First-principles data

Compound & Symmetry & Case & Method & Deformation potential E$_{def}$ of the valence band [eV] \\
\hline
Bi$_2$TeS$_2$ & No. 160 & temperature: 900, bands: hse06, carriers: holes, doping: 19 & strained cells' levels (r²SCAN, without spin-orbit coupling) & 3.5 \\
SnThNSeI & No. 59 & temperature: 600, bands: hse06, carriers: holes, doping: 19 & strained cells' levels (r²SCAN, without spin-orbit coupling) & 2.7 \\
Ce$_2$BaRaAs$_4$ & No. 74 & temperature: 600, bands: hse06, carriers: holes, doping: 19 & strained cells' levels (r²SCAN, without spin-orbit coupling) & 1.5 \\
Sn$_2$PbGeTe$_4$ & No. 8 & temperature: 600, bands: hse06, carriers: holes, doping: 19 & strained cells' levels (r²SCAN, without spin-orbit coupling) & 4.0 \\